Calculated properties

Crystal & Space group & System & Theory & Remark & Result \\
\hline
F5 Mg1 V1 & C2/c & on the lattice of MgInF5 & DFT-r2SCAN & - & mean nearest-neighbor separation 1.963 Å; average V-site bond length (7 nearest neighbors) 2.107 Å \\
Ag2 Cu3 Pt4 & Imm2 & on the lattice of Rh4Cu3Ag2 & DFT-PBEsol & - & mean nearest-neighbor separation 2.587 Å; average Pt-site bond length (12 nearest neighbors) 2.684 Å \\
Mo1 Pd1 Ta1 Ti1 & P4mm & +4.5% shear strain between [100] and [001] & DFT-r2SCAN & - & mean nearest-neighbor separation 2.693 Å; minimum distance from Mo to its nearest neighbors 2.676 Å; longest Mo–neighbour distance in the first coordination sphere 3.225 Å \\
ordered Ta$_{0.25}$Nb$_{0.75}$As$_{0.5}$P$_{0.5}$ & C2 & +4.5% biaxial strain in the (001) plane, other dimensions held & DFT-r2SCAN & - & mean nearest-neighbor separation 2.599 Å; minimum distance from P to its nearest neighbors 2.583 Å; longest P–neighbour distance in the first coordination sphere 2.692 Å \\
As1 P1 Se8 Ti2 & C2/m & -3.6% biaxial strain in the (001) plane, other dimensions held & r2SCAN+D3(BJ) & - & mean nearest-neighbor separation 2.491 Å; minimum distance from Se to its nearest neighbors 2.453 Å; longest Se–neighbour distance in the first coordination sphere 2.611 Å \\
Sc1 Si1 Sm1 & I4/mmm & on the lattice of LuScSi & DFT-PBEsol & - & mean nearest-neighbor separation 2.823 Å; average Sm-site bond length (13 nearest neighbors) 3.303 Å \\
Cu1 Lu3 Se7 Si1 & P6$_3$ & on the lattice of La3CuSiSe7 & DFT-PBEsol & - & mean nearest-neighbor separation 2.470 Å; average Lu-site bond length (9 nearest neighbors) 3.119 Å \\
güggenite (MgCu$_2$O$_3$) & - & +4.5% shear strain between [100] and [001] & DFT-r2SCAN & - & mean nearest-neighbor separation 1.933 Å; minimum distance from O to its nearest neighbors 1.903 Å; longest O–neighbour distance in the first coordination sphere 2.144 Å \\
Co7 Nb2 & C2/m & +1.6% biaxial strain in the (100) plane, other dimensions held & DFT-PBEsol & - & mean nearest-neighbor separation 2.382 Å; minimum distance from Co to its nearest neighbors 2.256 Å; longest Co–neighbour distance in the first coordination sphere 2.774 Å \\
Bi1 O3 V1 & R3c & on the lattice of BiNiO3 & DFT-r2SCAN & - & mean nearest-neighbor separation 2.026 Å; average V-site bond length (6 nearest neighbors) 1.963 Å \\
F6 Ga1 Sb1 & R$\bar{3}$ & - & DFT-r2SCAN & doubtful: two programs disagree under PBEsol & mean nearest-neighbor separation 1.940 Å \\
Eu1 Zn1 & Pnma & on the lattice of EuAg & DFT-PBEsol & - & mean nearest-neighbor separation 2.920 Å; average Zn-site bond length (9 nearest neighbors) 3.108 Å \\